Within r2SCAN-D4/SMD//B3LYP-D4, the aqueous reaction in which H₂O₂ combined with HF oxidizes the silicon–silicon bond of SiH(SiH₃)₂-SiH₃ (a molecular model of silicon) (3 more explicit waters, c(etchant) = 1 mol/L, etchant preassembled, oxidation in multiple steps) (remark: this method missed its lab check) is found to have an activation free energy at 25 °C (largest rise from the reactants or any earlier minimum) of 93.9 kJ/mol and a base-10 logarithm of the per-bond Eyring rate in s⁻¹ at 25 °C and a pre-associated etchant concentration of 1 mol L⁻¹ of -3.7.
the reaction SiN(CH₃)₂* + H* → HN(CH₃)₂* + Si* on Co/Si-terminated CoSi(100) was studied in harmonic transition-state theory on optB88-vdW//rev-vdW-DF2 (remark: the same calculation in rev-vdW-DF2 missed its lab check on barriers; the saddle is only one stage's, and another may be higher; DFT didn't follow the whole path), where its base-10 logarithm of the per-site forward rate constant in s⁻¹ at 200 °C and unit coverages equals 5.9, its base-10 logarithm of the per-site forward rate constant in s⁻¹ at 300 °C and unit coverages equals 7.3, its base-10 logarithm of the per-site forward rate constant in s⁻¹ at 400 °C and unit coverages equals 8.3 and its log10 of the reverse reaction rate per site in s⁻¹ at unit coverages and 300 °C equals 5.0.
Within RPBE//r2SCAN+rVV10, the etch step Cl2(g) → Cl (on 1 O and 2 Sr) + Cl (on 2 Sr) (Cl2 breaking its Cl-Cl bond) on SrTiO₃(001) (tetragonal phase, SrO termination, no adsorbates) (in-plane supercell area: 1.21 nm2) (remark: not checked against measurements) is found to have an E(product) − E(separated reactants) of -1.71 eV.
Within ωB97X-D3(BJ), the transition state of the gas-phase reaction Hf(CH3)2Cp2 + cyclo[NHSiH2NHSiH2] → Hf(NHSiH2NHSiH2CH3)(CH3)Cp2 (singlet path; second reactant: a molecular model of a silazane ring of two Si; surface modeled: silicon nitride) is found to have a breaking Hf–C bond length of 2.56 Å, a Mayer bond order for the Hf-C bond being cleaved of 0.67, a breaking Si–N bond length of 1.81 Å, a Mayer bond order for the Si-N bond being cleaved of 0.83, a forming Hf–N bond length of 2.35 Å and a MBO(Hf···N) for the bond being formed of 0.45.
Within ωB97X-D3(BJ), gaseous CoF2 (name: cobalt difluoride) is found to have a Hirshfeld charge on Co of 0.65 e, a per-atom F Hirshfeld charge of -0.33 e, a Hirshfeld spin population on the Co atom of 2.77 and a Hirshfeld spin density on each fluorine atom of 0.12.
Within PBE0-D3(BJ)//ωB97X-D3(BJ), the Co⁻ + O₂CH channel in DEA to Co(O₂CH) in the gas phase (remark: not checked against measurements) is found to have a thermodynamic threshold energy at 0 K of 2.87 eV.
an O dangling bond (backed by one Hf) with F in place of the O near the interface of amorphous HfO2 on monolayer WSe2 (1.3 Å into the a-HfO₂ from interface 1) was studied in HSE06+D3(BJ) (remark: one site in one model), where its net magnetic moment (spin only) in charge state 0 equals 0.00 μB, its closest-neighbor bond length of the F atom, to Hf, charge state 0 equals 1.914 Å and its partial charge of the fluorine atom from intrinsic atomic orbitals, charge state 0 equals -0.49 e.
Within r2SCAN+rVV10, wurtzite AlN with Zn on 8.33% of the cation sites and Si on 8.33% of the cation sites (stress-free, one quasi-random Al40Zn4Si4N48 cell, lowest unconstrained path found for polarization reversal in 48 formula units) (remark: not checked against measurements) is found to have a ferroelectric switching energy barrier of 90.2 meV per formula unit.
Within HSE06 on r2SCAN+rVV10 geometries, a freestanding (001)-oriented HfO₂ thin film 4 cation layers thick, cut from the ferroelectric orthorhombic Pca2_1 phase (c-axis polarization, per 26 Å² cell: 1 extra OH⁻ on the positive side, 1 extra H⁺ on the negative side) (remark: not checked against measurements; sensitive to the arrangement of H; the k-mesh can miss a band edge) is found to have an electron affinity from the bulk CBM at the positive polar surface of 1.56 eV and an electron affinity from the bulk CBM at the negative polar surface of 1.57 eV.
SiHCH₃* → CH₃* + SiH* over the Si-terminated (011) facet of RhSi (MnP-type structure, b < a < c) was studied in r2SCAN+rVV10//rev-vdW-DF2 (remark: the same calculation in rev-vdW-DF2 missed its lab check), where its activation energy (Ea) relative to the adsorbed reactant state equals 0.91 eV.
Within r2SCAN, an O monovacancy in sinoite (disilicon dinitride oxide) (in the q = -2 charge state) (remark: such values missed their lab check) is found to have an initial-state ΔEB(N 1s), defective minus perfect crystal, for a single atom 2.5 Å from the defect centre (lower signed value of 2 site types there) of -1.42 eV, a N 1s BE shift vs. defect-free bulk in the initial-state approximation (single atom 2.5 Å from the defect centre, higher-valued of 2 environments at this distance) of -1.01 eV, a ΔEB(N 1s) w.r.t. perfect bulk (initial-state approx., 1 atom, 2.6 Å from defect center) of -1.12 eV, a ΔEB(N 1s) w.r.t. perfect bulk (initial-state approx., 1 atom, 2.7 Å from defect center) of -2.07 eV, an initial-state ΔEB(N 1s), defective minus perfect crystal, for a single atom 2.8 Å from the defect centre (lower signed value of 2 site types there) of -2.15 eV and a N 1s BE shift vs. defect-free bulk in the initial-state approximation (single atom 2.8 Å from the defect centre, higher-valued of 2 environments at this distance) of -1.36 eV.
Within transition-state theory on optB88-vdW//r2SCAN+rVV10, tricarbonyl(trimethylenemethane)ruthenium adsorbed on a full inhibitor layer of HCOOH (bound by HCOOH + OH* → CHO2* + H2O; 1.4 per nm²), less one molecule per cell, on methylated amorphous SiO₂ with 2.8 Si-CH₃/nm² and 1.4 OH/nm² (model of SiOCH) (1.45 nm² periodic slab model) (remark: not checked against measurements; one patch of a glass that a learned potential made; the slab may have a lower form; with estimated vibrations) is found to have a decadic logarithm of the molecular desorption rate constant in s⁻¹ at 150 °C of 10.8, a decadic logarithm of the molecular desorption rate constant in s⁻¹ at 250 °C of 12.2 and a decadic logarithm of the molecular desorption rate constant in s⁻¹ at 350 °C of 13.0.
Within B2GP-PLYP-D3(BJ)//ωB97X-D3(BJ), gaseous Mo(NtBu)Me2 (name: (tert-butylimido)dimethylmolybdenum) (remark: not checked against measurements) is found to have an adiabatic ionisation energy of 6.10 eV and an electron affinity at the fixed neutral geometry of 0.76 eV.
Within r2SCAN, beta-molybdenum monoboride (r²SCAN geometry, c < a < b setting) is found to have a ballistic conductance per unit area across the (111) plane of 1.04 ×10¹⁵ S/m².
a freestanding (010)-oriented Hf₀.₅Zr₀.₅O₂ thin film 4 cation layers thick, cut from the ferroelectric orthorhombic Pca2_1 phase (c-axis polarization, alternating hafnium and zirconium planes, uncovered surfaces) was studied in r2SCAN+rVV10 (remark: not checked against measurements), where its average bond distance in metal layer 1 counting inward from the surface (mean of top and bottom) equals 2.080 Å and its average bond distance in metal layer 2 counting inward from the surface (mean of top and bottom) equals 2.140 Å.
Within HSE06 ΔSCF on r2SCAN geometries, the complex formed by B replacing Si and interstitial F in 4H-silicon carbide (4H polytype, charge 0, on the Si site with 4 C at 1.89 to 1.90 Å, atom: B with 1 F at 1.52 Å and 3 C at 1.67 to 1.72 Å, part of the defect) (remark: such values missed their lab check, which had only other elements) is found to have a ΔEB(B 1s) relative to B_Si (q = -1) of 1.56 eV.